First-principles data

formula & symmetry & case & functional & remark & result \\
\hline
Y2ZrRh3 & P-3m1 & Sr substituting for Y, 1 in 12 & r2SCAN meta-GGA & - & cell parameter a 4.751 angstrom; c 5.927 angstrom; ⟨d$_{NN}$⟩ (dopant site, 14-fold coordination) 3.199 angstrom; ΔV$_{atom}$/V$_{atom}$ 0.644 % \\
CdBiSb & P3m1, no. 156 & - & r2SCAN meta-GGA & doubtful & mean Fermi speed 8.164 10⁵ m/s \\
Y$_{2}$Sc$_{3}$GaN$_{6}$ & C2/m, no. 12 & (100) surface, 13.7 Å film & HSE06 hybrid DFT & - & mean NN distance 2.172 angstrom; distance between the top and bottom atomic planes of the slab 11.42 angstrom; minimum atomic pair distance r$_{min}$ 2.056 angstrom \\
K$_{2}$NaBP$_{2}$ & C2/m, no. 12 & neutral K vacancy (VK) (8-fold site), 36-atom cell & r2SCAN+rVV10 & doubtful & total spin moment m$_{s}$ of the cell 0.255 μ_B; largest local magnetic moment (spin contribution) 0.028 μ_B \\
Ga2SeS & - & Bi substituting for Se in a sheet, 1 in 8 & MS0 & doubtful: it includes the strain energy of another functional's geometry & energy of substitution 2.73 eV \\
Hf$_{2}$MoRu & P4/mmm, no. 123 & Ni replacing Ru (NiRu), 1 in 8 & DFT (PBEsol) & - & energy of substitution 0.57 eV \\
IrCoNi$_{2}$Al$_{4}$ & R-3m, no. 166 & Ru replacing Ir (RuIr), 1 in 4 & PET-OMat-S (machine-learned potential) & - & energy of substitution 0.42 eV \\
Ga$_{2}$SiS & I-42d, no. 122 & (110) surface, 9.8 Å film & r2SCAN meta-GGA & - & IP 5.36 eV \\
V6Ga2C & I4/mmm & (101) surface, 8.8 Å film & DFT-LDA & - & work function φ 4.57 eV \\
V$_{2}$Te & P4/nmm, no. 129 & Br replacing Te (Br$_\text{Te}$), 1 in 8 & rVV10 & - & electronic density of states near the Fermi level (within about 0.4 eV) 0.887 states/eV per atom \\
Fe$_{2}$Co$_{3}$ & R-3m, no. 166 & (10-11) surface, 8.5 Å film & DFT (PBEsol) & not the ground state & electronic density of states near the Fermi level (within about 0.2 eV) 1.097 states/eV per atom; spin polarisation near the Fermi level -55.07 %; largest local magnetic moment (spin contribution) 2.741 μ_B \\
trirutile MgTa$_{2}$O$_{6}$ & - & Mn replacing Mg (MnMg), 1 in 4 & DFT (PBEsol) & - & calculated highest occupied to lowest unoccupied eigenvalue gap 0.828 eV \\